orthorhombic CrSeCl in Pmma, No. 51 by r2SCAN+rVV10 => conduction-band density of states effective mass 1.22 m0, electron effective mass in the lightest direction 0.14 m0, energy of the next band above the CBM at the same k-point, relative to the CBM 0.60 eV, hole DOS mass 0.50 m0, effective hole mass mh* along the direction of smallest mass 0.14 m0, highest hole effective mass in any crystal direction 5.21 m0
rhombohedral BiI3 in R-3 by r2SCAN+D4 => conduction-band density of states effective mass 1.81 m0, minimum CB to CB+1 separation ΔE_min around the CBM 0.10 eV, electron effective mass in the lightest direction 0.69 m0, electron effective mass in the heaviest direction 3.22 m0, energy of the next band above the CBM at the same k-point, relative to the CBM 0.34 eV, hole DOS mass 7.41 m0
trigonal ScGaN₂ in P3m1, No. 156 by r2SCAN+rVV10 => conduction-band density of states effective mass 2.00 m0, electron effective mass in the lightest direction 0.47 m0, electron effective mass in the heaviest direction 1.65 m0, energy of the next band above the CBM at the same k-point, relative to the CBM 1.75 eV, hole DOS mass 1.71 m0, effective hole mass mh* along the direction of smallest mass 0.68 m0
β-As₂Te₃ by r²SCAN => conduction-band density of states effective mass 0.24 m0, smallest principal electron effective mass from r2SCAN 0.07 m0, largest principal electron effective mass (r²SCAN) 0.09 m0, energy of the next band above the CBM at the same k-point, relative to the CBM 0.34 eV, hole DOS mass 0.54 m0, effective hole mass mh* along the direction of smallest mass 0.12 m0; vs experiment: As2Te3 (C2/m): electron mass = 0.36 m_e (300 K); As2Te3 (monoclinic, P21/c): hole mass = 0.5 m_e (density-of-states)
Tl2BaSe2 in R-3m by r2SCAN+rVV10 => conduction-band density of states effective mass 1.76 m0, electron effective mass in the lightest direction 0.39 m0, electron effective mass in the heaviest direction 0.83 m0, energy of the next band above the CBM at the same k-point, relative to the CBM 0.80 eV, hole DOS mass 0.38 m0, effective hole mass mh* along the direction of smallest mass 0.39 m0
orthorhombic Rb₂TeSe₂ in Cmc2₁, No. 36 by r2SCAN+rVV10 => conduction-band density of states effective mass 1.55 m0, electron effective mass in the lightest direction 0.28 m0, electron effective mass in the heaviest direction 24.99 m0, energy of the next band above the CBM at the same k-point, relative to the CBM 0.39 eV, hole DOS mass 1.96 m0, effective hole mass mh* along the direction of smallest mass 1.00 m0
melilite-type Ca₂ZnSi₂O₇ by r²SCAN => conduction-band density of states effective mass 0.48 m0, electron effective mass in the lightest direction 0.46 m0, electron effective mass in the heaviest direction 0.55 m0, energy of the next band above the CBM at the same k-point, relative to the CBM 1.71 eV, hole DOS mass 4.00 m0, effective hole mass mh* along the direction of smallest mass 2.10 m0
monoclinic K₂MgSnS₄ in P2/m, No. 10 by r²SCAN => conduction-band density of states effective mass 0.54 m0, electron effective mass in the lightest direction 0.30 m0, electron effective mass in the heaviest direction 0.65 m0, energy of the next band above the CBM at the same k-point, relative to the CBM 3.20 eV, hole DOS mass 3.54 m0, effective hole mass mh* along the direction of smallest mass 0.54 m0
Pb2Sn2S3I2 in P-3m1 by r2SCAN+rVV10 => conduction-band density of states effective mass 0.36 m0, electron effective mass in the lightest direction 0.34 m0, electron effective mass in the heaviest direction 0.43 m0, energy of the next band above the CBM at the same k-point, relative to the CBM 0.97 eV, hole DOS mass 0.19 m0, effective hole mass mh* along the direction of smallest mass 0.16 m0
tetragonal CsCdIBr₂ in P4/mmm, No. 123 by r2SCAN+rVV10 => conduction-band density of states effective mass 0.17 m0, electron effective mass in the lightest direction 0.14 m0, electron effective mass in the heaviest direction 0.19 m0, energy of the next band above the CBM at the same k-point, relative to the CBM 4.28 eV, hole DOS mass 1.86 m0, effective hole mass mh* along the direction of smallest mass 0.68 m0
tetragonal AgLuS₂ in I4₁md, No. 109 by r²SCAN => conduction-band density of states effective mass 0.29 m0, electron effective mass in the lightest direction 0.24 m0, electron effective mass in the heaviest direction 0.33 m0, energy of the next band above the CBM at the same k-point, relative to the CBM 0.41 eV, hole DOS mass 1.91 m0, effective hole mass mh* along the direction of smallest mass 0.43 m0
monoclinic Na₂Pb₂O₃ in C2/c, No. 15 by r²SCAN => conduction-band density of states effective mass 1.44 m0, electron effective mass in the lightest direction 0.42 m0, electron effective mass in the heaviest direction 2.67 m0, energy of the next band above the CBM at the same k-point, relative to the CBM 0.79 eV, hole DOS mass 5.83 m0, effective hole mass mh* along the direction of smallest mass 2.38 m0
CdSb2S3Br2 in C2/m by r2SCAN+D4 => conduction-band density of states effective mass 0.93 m0, minimum CB to CB+1 separation ΔE_min around the CBM 0.32 eV, electron effective mass in the lightest direction 0.16 m0, electron effective mass in the heaviest direction 4.01 m0, energy of the next band above the CBM at the same k-point, relative to the CBM 0.52 eV, hole DOS mass 3.38 m0
monoclinic NbS₂Cl₂ in C2/m, No. 12 by r2SCAN+D4 => conduction-band density of states effective mass 2.44 m0, minimum CB to CB+1 separation ΔE_min around the CBM 0.43 eV, electron effective mass in the lightest direction 1.25 m0, electron effective mass in the heaviest direction 3.98 m0, energy of the next band above the CBM at the same k-point, relative to the CBM 0.63 eV, hole DOS mass 4.22 m0
O3-type NaCrS₂ in R-3m, No. 166 by r²SCAN => conduction-band density of states effective mass 2.37 m0, electron effective mass in the lightest direction 0.65 m0, electron effective mass in the heaviest direction 1.18 m0, energy of the next band above the CBM at the same k-point, relative to the CBM 0.97 eV, hole DOS mass 9.60 m0, effective hole mass mh* along the direction of smallest mass 3.55 m0
monoclinic NiCr₂Se₂S₂ in C2/m, No. 12 by r²SCAN => conduction-band density of states effective mass 5.97 m0, electron effective mass in the lightest direction 1.70 m0, electron effective mass in the heaviest direction 3.55 m0, energy of the next band above the CBM at the same k-point, relative to the CBM 0.53 eV, hole DOS mass 1.34 m0, effective hole mass mh* along the direction of smallest mass 0.30 m0
rhombohedral NaYTe₂ in R-3m, No. 166 by r²SCAN => conduction-band density of states effective mass 1.366 m0, electron effective mass in the lightest direction 0.44 m0, electron effective mass in the heaviest direction 0.69 m0, energy of the next band above the CBM at the same k-point, relative to the CBM 2.14 eV, hole DOS mass 1.148 m0, effective hole mass mh* along the direction of smallest mass 0.39 m0
orthorhombic Sb₂Se₃ by r2SCAN+rVV10 => conduction-band density of states effective mass 1.47 m0, electron effective mass in the lightest direction 0.16 m0, electron effective mass in the heaviest direction 6.54 m0, energy of the next band above the CBM at the same k-point, relative to the CBM 0.06 eV, hole DOS mass 2.81 m0, effective hole mass mh* along the direction of smallest mass 0.53 m0; vs experiment: electron mass = 2.2 m_e
orthorhombic LiLa₄AgO₈ in Cmmm, No. 65 by r²SCAN => conduction-band density of states effective mass 3.07 m0, electron effective mass in the lightest direction 0.81 m0, energy of the next band above the CBM at the same k-point, relative to the CBM 3.82 eV, hole DOS mass 5.01 m0, effective hole mass mh* along the direction of smallest mass 1.90 m0, highest hole effective mass in any crystal direction 3.14 m0
monoclinic Ag₂HgSiSe₄ in Pc, No. 7 by r2SCAN+rVV10 => conduction-band density of states effective mass 0.12 m0, electron effective mass in the lightest direction 0.11 m0, electron effective mass in the heaviest direction 0.14 m0, energy of the next band above the CBM at the same k-point, relative to the CBM 1.16 eV, hole DOS mass 1.01 m0, effective hole mass mh* along the direction of smallest mass 0.40 m0
infinite-layer SrFeO₂ in P4/mmm, No. 123 by r2SCAN+rVV10 => conduction-band density of states effective mass 0.50 m0, electron effective mass in the lightest direction 0.15 m0, electron effective mass in the heaviest direction 0.93 m0, energy of the next band above the CBM at the same k-point, relative to the CBM 1.34 eV, hole DOS mass 5.48 m0, effective hole mass mh* along the direction of smallest mass 0.54 m0
alpha-PbO2-type GeO2 in Pbcn by r²SCAN => conduction-band density of states effective mass 0.248 m0, electron effective mass in the lightest direction 0.241 m0, electron effective mass in the heaviest direction 0.261 m0, min[E_CB2(k) − E_CB1(k)] for k near the CBM 3.95 eV, hole DOS mass 4.824 m0, effective hole mass mh* along the direction of smallest mass 0.918 m0
rhombohedral TlAsO₃ in R-3, No. 148 by r2SCAN+rVV10 => conduction-band density of states effective mass 3.31 m0, electron effective mass in the lightest direction 0.64 m0, electron effective mass in the heaviest direction 3.93 m0, energy of the next band above the CBM at the same k-point, relative to the CBM 1.41 eV, hole DOS mass 0.60 m0, effective hole mass mh* along the direction of smallest mass 0.28 m0
orthorhombic NaZnP in Pnma, No. 62 by r²SCAN => conduction-band density of states effective mass 1.46 m0, electron effective mass in the lightest direction 0.31 m0, electron effective mass in the heaviest direction 1.02 m0, energy of the next band above the CBM at the same k-point, relative to the CBM 0.00 eV, hole DOS mass 1.19 m0, effective hole mass mh* along the direction of smallest mass 0.54 m0
cubic Rb₂AgAsCl₆ in Fm-3m, No. 225 by r2SCAN+rVV10 => conduction-band density of states effective mass 0.89 m0, electron effective mass in the lightest direction 0.36 m0, electron effective mass in the heaviest direction 0.36 m0, energy of the next band above the CBM at the same k-point, relative to the CBM 2.34 eV, hole DOS mass 1.04 m0, effective hole mass mh* along the direction of smallest mass 0.39 m0
trigonal Ge₄Te₃I₂ in P-3m1, No. 164 by r2SCAN+rVV10 => conduction-band density of states effective mass 1.16 m0, electron effective mass in the lightest direction 0.34 m0, electron effective mass in the heaviest direction 13.08 m0, energy of the next band above the CBM at the same k-point, relative to the CBM 0.00 eV, hole DOS mass 0.17 m0, effective hole mass mh* along the direction of smallest mass 0.07 m0
monoclinic SrCd₂SbAs in P2₁/m, No. 11 by r2SCAN+rVV10 => conduction-band density of states effective mass 0.41 m0, electron effective mass in the lightest direction 0.11 m0, electron effective mass in the heaviest direction 2.31 m0, energy of the next band above the CBM at the same k-point, relative to the CBM 0.59 eV, hole DOS mass 0.31 m0, effective hole mass mh* along the direction of smallest mass 0.10 m0
BeSi2CN2 in Cm by r²SCAN => conduction-band density of states effective mass 0.37 m0, electron effective mass in the lightest direction 0.27 m0, electron effective mass in the heaviest direction 0.62 m0, energy of the next band above the CBM at the same k-point, relative to the CBM 4.26 eV, hole DOS mass 1.43 m0, effective hole mass mh* along the direction of smallest mass 0.28 m0
scheelite-type YVO₄ by r²SCAN => conduction-band density of states effective mass 4.91 m0, electron effective mass in the lightest direction 2.69 m0, electron effective mass in the heaviest direction 20.64 m0, energy of the next band above the CBM at the same k-point, relative to the CBM 0.29 eV, hole DOS mass 5.89 m0, effective hole mass mh* along the direction of smallest mass 2.27 m0
PbAl2S4 in Cccm by r²SCAN => conduction-band density of states effective mass 1.29 m0, electron effective mass in the lightest direction 0.49 m0, electron effective mass in the heaviest direction 5.41 m0, energy of the next band above the CBM at the same k-point, relative to the CBM 0.42 eV, hole DOS mass 2.02 m0, effective hole mass mh* along the direction of smallest mass 0.61 m0
defect chalcopyrite ZnIn₂Te₄ by r2SCAN+rVV10 => conduction-band density of states effective mass 0.15 m0, electron effective mass in the lightest direction 0.14 m0, electron effective mass in the heaviest direction 0.20 m0, energy of the next band above the CBM at the same k-point, relative to the CBM 0.40 eV, hole DOS mass 1.27 m0, effective hole mass mh* along the direction of smallest mass 0.47 m0
orthorhombic NaAgWSe₄ in I222, No. 23 by r²SCAN => conduction-band density of states effective mass 0.88 m0, electron effective mass in the lightest direction 0.74 m0, electron effective mass in the heaviest direction 1.24 m0, energy of the next band above the CBM at the same k-point, relative to the CBM 0.40 eV, r2SCAN DOS effective mass of holes 1.60 m0, effective hole mass mh* along the direction of smallest mass 0.72 m0